First-principles data

hexagonal Mg2NiGa [P63/mmc, No. 194] | DFT-r2SCAN | field gradient Vzz (Mg) -0.33 ×10²¹ V/m² | field gradient's asymmetry (Mg) 0.00 | quadrupole coupling size (Mg) 1.58 MHz | highest NQR line (Mg) 0.474 MHz | field gradient Vzz (Ni) -0.73 ×10²¹ V/m² | field gradient's asymmetry (Ni) 0.00
triclinic boron trihydroxide [P-1, No. 2] | r2SCAN+SOC | valence spin splitting 0.00 meV | valence spin splitting coefficient α 0.00 eV Å | conduction spin splitting 0.00 meV | conduction spin splitting coefficient α 0.00 eV Å